{"compound": "monoclinic HfO2", "space_group": "P21/c", "system": "Si on Hf's site next to Ti on Hf's site", "method": "hybrid DFT (HSE06)", "remark": "some electrons of Si_Hf–Ti_Hf(-3) may be the host's own; another spin is within 0.1 eV", "defect magnetic moment μ in the q = -3 state [μ_B]": 1}
{"compound": "monoclinic ordered Hf0.5Zr0.5O2", "space_group": "Pc", "system": "defect pair of Mg replacing Hf and Mg replacing Hf (Mg_Hf–Mg_Hf), an ordered alloy", "method": "hybrid DFT (HSE06)", "remark": "the host may rearrange around Mg_Hf–Mg_Hf(-2)", "defect magnetic moment μ in the q = -2 state [μ_B]": 0}
{"compound": "h-BN", "system": "defect pair of a B-on-N antisite defect and a B-on-N antisite defect (B_N–B_N)", "method": "hybrid DFT (HSE06)", "defect magnetic moment μ in the q = +1 state [μ_B]": 1, "defect magnetic moment μ in the q = 0 state [μ_B]": 0, "defect magnetic moment μ in the q = -1 state [μ_B]": 1, "defect magnetic moment μ in the q = -2 state [μ_B]": 0}
{"compound": "alpha-quartz SiO2", "space_group": "P3_221", "system": "defect pair of an O monovacancy and As replacing Si (V_O–As_Si)", "method": "hybrid DFT (HSE06)", "defect magnetic moment μ in the q = 0 state [μ_B]": 1, "defect magnetic moment μ in the q = -1 state [μ_B]": 0}
{"compound": "wurtzite GaN", "space_group": "P6_3mc", "system": "defect pair of In replacing Ga and Fe replacing Ga (In_Ga–Fe_Ga)", "method": "hybrid DFT (HSE06)", "defect magnetic moment μ in the q = +1 state [μ_B]": 4, "defect magnetic moment μ in the q = 0 state [μ_B]": 5, "defect magnetic moment μ in the q = -1 state [μ_B]": 4}
{"compound": "3C-SiC", "space_group": "F-43m", "system": "B on C's site next to O on C's site", "method": "hybrid DFT (HSE06)", "defect magnetic moment μ in the q = +1 state [μ_B]": 0}
{"compound": "monoclinic ZrO2", "space_group": "P21/c", "system": "Sc on Zr's site next to interstitial H", "method": "hybrid DFT (HSE06)", "defect magnetic moment μ in the q = +1 state [μ_B]": 1, "defect magnetic moment μ in the q = 0 state [μ_B]": 0, "defect magnetic moment μ in the q = -2 state [μ_B]": 0}
{"compound": "diamond cubic Si", "space_group": "Fd-3m", "system": "Au on Si's site next to interstitial H", "method": "hybrid DFT (HSE06)", "remark": "another spin is within 0.1 eV", "defect magnetic moment μ in the q = 0 state [μ_B]": 2}